First-principles data

| Compound | Space group | Functional | Average volume per atom [Å^3/atom] |
|---|---|---|---|
| BaCaPBr | #160 | r²SCAN | 32.2 |
| ZrRu$_2$Ge | #225 | GGA-PBEsol | 15.0 |